wurtzite AlN with 66.7% Ga on the cation sublattice, stress-free, one quasi-random Ga32Al16N48 cell | HSE06 | static dielectric constant in the c-plane, strain-clamped 8.73 | c-axis static dielectric constant, strain-clamped 9.81
Zn-Hf co-doped wurtzite AlN with 16.7% Zn and 16.7% Hf on the cation sites, (0001) film at -2% biaxial strain, one quasi-random Al32Zn8Hf8N48 cell | LDA (remark: not checked against measurements) | static dielectric constant in the c-plane, strain-clamped 9.74 | c-axis static dielectric constant, strain-clamped 12.59
Li-Ga co-doped wurtzite ZnO with 8.33% Li and 8.33% Ga on the cation sites, stress-free, one quasi-random Zn40Li4Ga4O48 cell | r²SCAN (remark: not checked against measurements) | static dielectric constant in the c-plane, strain-clamped 8.88 | c-axis static dielectric constant, strain-clamped 9.95
Si,C-codoped wurtzite Al₀.₇₅Sc₀.₂₅N with 4.17% of the cation sites occupied by Si and 4.17% of the anion sites by C, stress-free, one quasi-random Al34Sc12Si2C2N46 cell | r2SCAN+rVV10 | static dielectric constant in the c-plane, strain-clamped 9.26 | c-axis static dielectric constant, strain-clamped 12.52
wurtzite GaN with 8.33% B on the cation sublattice, (0001) film at +3% biaxial strain, one quasi-random Ga44B4N48 cell | r2SCAN+rVV10 (remark: not checked against measurements) | static dielectric constant in the c-plane, strain-clamped 11.00 | c-axis static dielectric constant, strain-clamped 11.13
wurtzite AlN with Sr on 8.33% of the cation sites and Hf on 8.33% of the cation sites, stress-free, one quasi-random Al40Sr4Hf4N48 cell | LDA | static dielectric constant in the c-plane, strain-clamped 9.50 | c-axis static dielectric constant, strain-clamped 11.95
wurtzite-type Al₀.₇₅Sc₀.₂₅N containing O at 6.25% of anion sites and charge-balancing cation vacancies at 2.08% of cation sites, (0001) film at -1% biaxial strain, one quasi-random Al35Sc12N45O3 cell | LDA (remark: not checked against measurements) | static dielectric constant in the c-plane, strain-clamped 9.09 | c-axis static dielectric constant, strain-clamped 11.65
Zn-Si co-doped wurtzite AlN with 8.33% Zn and 8.33% Si on the cation sites, (0001) film at -3% biaxial strain, one quasi-random Al40Zn4Si4N48 cell | PBEsol (remark: not checked against measurements) | static dielectric constant in the c-plane, strain-clamped 8.24 | c-axis static dielectric constant, strain-clamped 9.67
Ca-Nb co-doped wurtzite GaN with 4.17% Ca and 2.08% Nb on the cation sites, stress-free, one quasi-random Ga45Ca2NbN48 cell | PBEsol (remark: not checked against measurements) | static dielectric constant in the c-plane, strain-clamped 10.65 | c-axis static dielectric constant, strain-clamped 11.96
wurtzite AlN with charge-compensating vacancies on 2.08% of cation sites and 2.08% of N sites, stress-free, Al47N47 cell | r²SCAN | static dielectric constant in the c-plane, strain-clamped 7.83 | c-axis static dielectric constant, strain-clamped 10.06
Na-Al co-doped wurtzite ZnO with 4.17% Na and 4.17% Al on the cation sites, stress-free, one quasi-random Zn44Na2Al2O48 cell | r2SCAN+rVV10 (remark: not checked against measurements) | static dielectric constant in the c-plane, strain-clamped 8.47 | c-axis static dielectric constant, strain-clamped 9.32
scandium-doped wurtzite AlN (33.3% of cation sites) with dopants filling consecutive basal planes in turn, stress-free, Al32Sc16N48 cell | LDA | static dielectric constant in the c-plane, strain-clamped 10.06 | c-axis static dielectric constant, strain-clamped 11.65
Zn-Zr co-doped wurtzite AlN with 8.33% Zn and 8.33% Zr on the cation sites, (0001) film at 0% biaxial strain, one quasi-random Al40Zn4Zr4N48 cell | r²SCAN (remark: not checked against measurements) | static dielectric constant in the c-plane, strain-clamped 8.87 | c-axis static dielectric constant, strain-clamped 11.76
wurtzite AlN with Ga on 8.33% of the cation sites and Lu on 8.33% of the cation sites, stress-free, one quasi-random Al40Ga4Lu4N48 cell | r2SCAN+rVV10 | static dielectric constant in the c-plane, strain-clamped 8.36 | c-axis static dielectric constant, strain-clamped 9.87
wurtzite AlN with Mg on 8.33% of the cation sites and Zr on 8.33% of the cation sites, stress-free, one quasi-random Al40Mg4Zr4N48 cell | PBEsol | static dielectric constant in the c-plane, strain-clamped 9.15 | c-axis static dielectric constant, strain-clamped 11.98
Be-Si co-doped wurtzite AlN with 25% Be and 25% Si on the cation sites, stress-free, one quasi-random Al24Be12Si12N48 cell | LDA | static dielectric constant in the c-plane, strain-clamped 9.13 | c-axis static dielectric constant, strain-clamped 10.34